DFT results

According to ωB97M-V/C-PCM//B3LYP-D4, the reaction between HCl and Ga(OH)2(NHGa(OH)2(H2O))(H2O) in water yielding Ga(OH)2(NH2)(H2O) and GaCl(OH)2(H2O) (undissociated molecules at 1 mol/L in pure water, no explicit solvent) (remark: checked against only a few measurements) has a change in Gibbs energy on reaction at 25 °C of -66.6 kJ/mol.
According to ωB97M-V//ωB97X-D3(BJ), the gas-phase ion-pair formation e⁻ + GeMe3(CF3) → GeMe2(CF3)⁺ + CH3⁻ + e⁻ (remark: not checked against measurements) has a 0 K thermochemical limit for the reaction of 10.64 eV.
According to r2SCAN, an O atom (bonded to 1 In and 2 Ga; 3.07 Å from the defect) at interstitial H (charge +1; as a hydroxyl; nearest metals Ga at 2.4 Å, In at 2.7 Å, Ga at 3.3 Å, Zn at 3.5 Å and Ga at 3.7 Å) in underdense amorphous InGaZnO4 of density 4.75 g/cm³ (remark: not checked against measurements; a learned potential made the glass; without the cell's charged background, about 0.2 eV higher per unit of positive charge; with the core hole its sign may differ) has an O 1s binding energy shift in the initial-state approximation, relative to the O mean in the pristine film of -0.21 eV and an O 1s binding energy shift in the initial-state approximation, relative to the same atom without the defect of 0.04 eV.
According to CCSD(T)//ωB97X-D3(BJ), gaseous RhCl3 (name: rhodium trichloride) (remark: not checked against measurements; a ground state's spin is unsure; spin-contaminated) has a vertical electron affinity of 2.99 eV.
According to LDA, layered hexagonal phase of AlN with a scandium cation fraction of 41.7%, constrained to stay flat (clamped to the wurtzite phase's (0001) plane at +2% biaxial strain, one quasi-random Al28Sc20N48 cell) (remark: not checked against measurements) has an energy referenced to the wurtzite film of 16.8 meV per formula unit.
At the r2SCAN+rVV10 level, the band of the antisymmetric C-H stretch of CH3 bonded to Si (mixed with the antisymmetric C-H stretch of CH3 bonded to N; 5 modes per cell) at the reacting site after the step O-H* + SiMe2(NMe2)2 → O-SiMe2(NMe2)* + HNMe2 on hydroxylated m-HfO2(-111) with 2.3 terminal and 2.3 bridging OH groups per nm² (1.3 nm² cell) (remark: not checked against measurements; the product may have lower forms) shows an I_IR per cell (E ⊥ surface) of 14 km/mol.
At the ωB97M-V//ωB97X-D3(BJ) level, gaseous BH3(CO) (name: carbonyltrihydridoboron) shows a H 1s character of the orbital vacated on vertical ionization of 48 %, a B 2p character of the orbital vacated on vertical ionization of 36 %, an O 2p character of the orbital vacated on vertical ionization of 7 %, a proportion of the orbital losing an electron on vertical ionization that is not described by the free atoms' occupied shells of 7 % and a r.m.s. radius of the orbital that loses an electron on vertical ionisation of 1.4 Å.
At the r2SCAN+rVV10 level, the reaction Si-C + H2O → Si-OH + H-C of one molecule with one Si-C bond in hydrogen-free a-SiOC containing 9 at.% carbon (Si42C10O64 cell) (at one 1.94 Å bond picked for a low transition state, with the attacked Si bonded to 3 O and 1 C, and the leaving C to 4 Si at angles of 106°, 110° and 114° to the bond, at the transition state) (remark: the glass is a bond-switching model) shows a Bader charge on the attacked Si atom of 3.22 e, a leaving C Bader charge of -2.73 e, a QTAIM charge of the molecule's O atom of -1.42 e and a partial charge (Bader) on the transferred H of 0.67 e.
At the r2SCAN level, oxygen vacancy in amorphous mixed In–Ga oxide, metal ratio In:Ga = 1:5 (180-atom sample no. 8) (remark: a learned potential made the glass; not checked against measurements) shows a mean energy over all O sites relative to the most stable form found, charge +2, each only locally relaxed of 1.82 eV and a standard deviation of the energy over all oxygen sites, charge +2, each only locally relaxed of 0.78 eV.
According to r2SCAN ΔSCF on r2SCAN+rVV10 geometries, an O atom (in C3H5O2; bonded to C, and to Si of the surface) of reacted EtCOOH (split into C3H5O2 (on Si) and H (on O)) on dried amorphous SiO2, with strained, exposed Si and 1.4 free OH per nm² (coverage 0.69 per nm²) (remark: not checked against measurements; one small patch, and a learned potential made the glass; the surface is metastable, as it has a lower form; other products may be lower) has a core-level O 1s binding-energy shift (relative to O bonded to C in gaseous EtCOOH) of 1.02 eV, an initial-state part of the O 1s shift (relative to O bonded to C in gaseous EtCOOH) of 2.01 eV and a final-state (screening) part of the O 1s shift (relative to O bonded to C in gaseous EtCOOH) of -0.99 eV.
According to RPBE//r2SCAN+rVV10, the removal of one surface atom as SiF4(g) on β-Si3N4(0001) slab functionalized with F (6.0 nm⁻²) and NH (6.0 nm⁻²), with HF subsequently adsorbed at 2.7 nm⁻² (1.50 nm² cell) (remark: not checked against measurements; a rebuilt layer, which a real surface needn't reach; an upper bound) has a minimum removal energy over the sites sampled, any ligands coming from the surface of -1.07 eV.
At the HSE06 level, the (N_i + Ge_Si) complex in elemental silicon (charge 0, spin 1/2, about Cs symmetry, nucleus: Si with 4 Si at 2.33 to 2.36 Å, 3.73 Å from the atom with the most spin, mean of 2 alike) shows a spin density integrated over the atom's Voronoi cell of 0.030 electrons, a s-projected spin magnetization within the atom's PAW sphere of 0.003 electrons, a p contribution to the site's PAW-sphere spin magnetisation of 0.009 electrons and a d-projected spin magnetization within the atom's PAW sphere of 0.001 electrons.